PET-OMat-S (machine-learned potential) gives a silver-on-copper substitution (Ag_Cu) (site 3 of 3) in Cu5S7Si2 in P1 (on 1 of 10 sublattice sites) a substitution energy of 0.51 eV.

r2SCAN+D3(BJ)-ATM predicts that a nitrogen-on-oxygen substitution (N_O) (2-fold site) in BaClO3V in Pnma (on 1 of 24 sublattice sites) (remark: doubtful: it includes the strain energy of another functional's geometry) has a substitution energy of 5.04 eV.

vdW-DF3-opt2 predicts that an aluminum-on-indium substitution (Al_In) (site 1 of 4) in In4SSeTe2 in R3m (on 1 of 16 sublattice sites) (remark: doubtful: it includes the strain energy of another functional's geometry) has a substitution energy of -0.27 eV.

BEEF-vdW gives a calcium-on-barium substitution (Ca_Ba) in 2H-BaNiO3 (on 1 of 6 sublattice sites) (remark: doubtful: it includes the strain energy of another functional's geometry) a substitution energy of 0.81 eV.

GGA-PBEsol gives an indium-on-copper substitution (In_Cu) in AsCu3S4 in P-43m (on 1 of 12 sublattice sites) a substitution energy of -0.03 eV.

HSE gives a nitrogen-on-sulfur substitution (N_S) (next to 4 Cd) in Cd4MgS2Se3 in Cm (on 1 of 6 sublattice sites) a substitution energy of 4.79 eV.

r2SCAN+D3(BJ)-ATM predicts that a silicon-on-titanium substitution (Si_Ti) in monoclinic Ba2O4Ti (on 1 of 4 sublattice sites) (remark: doubtful: it includes the strain energy of another functional's geometry) has a substitution energy of 0.29 eV.

OFR2 gives Sb substituting for Ge (next to 2 C and 2 Ge) in Ge4SiC in I-4m2 (1 in 20) (remark: doubtful: it includes the strain energy of another functional's geometry) a substitution energy of 0.72 eV.

r2SCAN+D3(BJ) predicts that a hydrogen-on-oxygen substitution (H_O) in La3O2Sn in I4/mmm (on 1 of 10 sublattice sites) has a substitution energy of 5.68 eV.

GGA-PBEsol gives a palladium-on-iridium substitution (Pd_Ir) in CaIr4Si4Zr in P4/mmm (on 1 of 12 sublattice sites) a substitution energy of 0.42 eV.

GGA-PBEsol predicts that a cobalt-on-nickel substitution (Co_Ni) in AlNi2Ti2 in P4/mbm (on 1 of 12 sublattice sites) has a substitution energy of 0.12 eV.

r²SCAN predicts that Ni substituting for Si in Si in Ia-3 (1 in 64) has a substitution energy of 0.65 eV.